Calculations on a single I-for-Ni substitution 4.3 Å under the terminating Al plane of NiAl(100) with RPBE on rescaled rev-vdW-DF2 geometries (remark: the same calculation in rev-vdW-DF2 missed its lab check on pure metals; the clean slab may be magnetic) yield a substitution energy with I referenced to HI(g) − ½ H2(g) and Ni to ferromagnetic bulk Ni of 6.16 eV.

With r²SCAN+rVV10, we obtain for a C atom (in a molecule with no bond to the surface; bonded to 3 H and N; one of 4 alike) of intact adsorbed W(NtBu)2(NMe2)2 on α-cristobalite SiO2(101) with 4.9 single silanols per nm² (coverage 0.61 per nm²) a min. C-H bond distance of 1.09 Å, a maximum bond distance r_max(C–H) of 1.10 Å, a C–N bond length of 1.46 Å and a vertical distance above the highest heavy atom of the adsorbate-free surface of 1.5 Å.

With r²SCAN, we obtain for trivalent Si center back-bonded to two Si atoms and one O atom near the Si(001)/Al2O3 interface (0.6 Å into the Si from interface 1, the upper (001) face of Si against Al2O3, total charge +1, reaction: Si-H → bare Si + H in a nearby bond) (remark: one path at one site in one model; the same calculation in HSE06 missed its lab check) a transition-state energy relative to the neutral passivated site and a hole at the Si valence-band maximum of 2.33 eV and a ΔEFS vs. neutral passivated site and a hole at the Si valence band maximum of 1.60 eV.

With HSE06, we obtain for the (F_C–V_C) defect complex in 4H-SiC (both on k sites of C, spin moment 1 μB in charge state 0 and 0 μB in charge state -1) (remark: the carrier changes its orbital on the way; one vibration describes it poorly; such barriers missed their lab check, and real ones can be far lower) a Marcus barrier for hole capture in charge state -1 of 1.00 eV.